Calculations on TiNbSnC (P-3m1) with r2SCAN yield a reflectance (450 nm) of 45 %, a reflectance (550 nm) of 44 %, a reflectance (633 nm) of 47 % and a reflectance (650 nm) of 48 %.
With r2SCAN, we obtain for Sr$_2$Pt$_7$AlAs$_3$ (I-4m2) a states at Fermi level with spin-orbit coupling of 0.33 per eV per atom.
Calculations on GdVO$_4$ (I4$_1$/a) with r2SCAN yield an energy above hull of 22 meV/atom, a cohesive energy of 6.57 eV/atom and a density of 6.18 g/cm³. Measurements on GdVO4 (zircon, I41/amd) find a density of 5.48 g/cm³ (single crystal).
With r2SCAN, we obtain for Zr2RuZn3 (R-3m) a plasma frequency of 4.13 eV, a rms Fermi velocity of 4.40 ×10⁵ m/s, a resistivity times mean free path of 13.3 ×10⁻¹⁶ Ω m², a lowest plasma frequency of 4.03 eV, a highest plasma frequency of 4.31 eV and a resistivity times mean free path along best axis of 12.1 ×10⁻¹⁶ Ω m².
With r2SCAN, we obtain for VFe$_2$Ir$_5$ (Fmm2) a nearest neighbours (Fe–Ir) of 2.61 Å, a nearest neighbours (Ir–Ir) of 2.63 Å and a nearest neighbours (V–Ir) of 2.63 Å.
Calculations on ScHf$_2$Ir$_9$ (P4/mmm) with r2SCAN yield a width of hyperbolic range of 0.00 eV and a mean interband ε2 from 800 to 2500 nm of 42.
With HSE06, we obtain for CsAgAc$_2$F$_8$ (P2/m) a theoretical least direct gap of 5.20 eV, a theoretical band gap with spin-orbit coupling of 5.04 eV and a theoretical least direct gap with spin-orbit coupling of 5.13 eV.
With r²SCAN+rVV10, we obtain for Sr$_4$PI$_5$ (C2/m) a hole mass (along b) of 0.53 m_e and a hole mass (along c) of 3.6 m_e.